r2SCAN gives BaAc2ZnTe5 (space group I4/mcm) a net magnetization of 0.00 μ_B/atom. r2SCAN, for the best-conducting or the mean polarisation gives Co3RhSi8 (space group Pm-3m) (remark: above a zero of ε1 at 1.92 eV that is too damped to count) a lowest plasmon energy for the most conductive or the average polarisation of 20.87 eV.